Formula	Symmetry	Functional	Bulk modulus K [GPa]
Pd$_{4}$Cu$_{3}$Al$_{9}$	#164	r2SCAN	139
GaPaO$_{4}$	#13	r2SCAN	182
Ba2Al2Si2O8Te	R-3	r2SCAN	56
beta-NaVO3	Pnma	r2SCAN	48
KNaLa$_{2}$Ag(BO$_{3}$)$_{3}$	#46	r2SCAN	87
TiMoTc	#65	r2SCAN	233
ThScBi	#139	r²SCAN+rVV10	80
Y$_{2}$Ni$_{2}$O$_{7}$	#74	r2SCAN	207
Er$_{4}$RuOs	#15	r2SCAN	75
Zr2Ta2C3	C2/m	r2SCAN	220
CaLaGaGeTe$_{2}$	#166	r2SCAN	23
IrSiS	#14	r²SCAN+rVV10	187